Simulation summary

Formula	Space group	Method	Mean electronic relative permittivity	Long-wavelength refractive index (mean over directions)
Na2CdSnSeS3	P1	DFT-r2SCAN	4.324	2.079